Computed values

| Crystal | Functional | Remark | Index of refraction at 1550 nm |
|---|---|---|---|
| amorphous Ge20Te52S28 | r2SCAN with HSE06's shift | a learned potential made the glass | 3.545 |
| GaGeSe glass (atomic ratio Ga:Ge:Se = 27:11:62) | r2SCAN with HSE06's shift | a learned potential made the glass | 2.557 |
| GeAsSeS glass (atomic ratio Ge:As:Se:S = 27:26:35:12) | r2SCAN with HSE06's shift | a learned potential made the glass | 2.869 |
| amorphous As34Ga24Se42 | r2SCAN with HSE06's shift | a learned potential made the glass | 2.953 |
| GeSeS glass (atomic ratio Ge:Se:S = 17:30:53) | r2SCAN with HSE06's shift | a learned potential made the glass | 2.231 |
| amorphous Ag19Se81 | r2SCAN with HSE06's shift | a learned potential made the glass | 3.502 |
| amorphous Ge25Ga8Te67 | r2SCAN with HSE06's shift | a learned potential made the glass | 4.169 |
| amorphous Sb40Ge13Te47 | r2SCAN with HSE06's shift | a learned potential made the glass | 5.439 |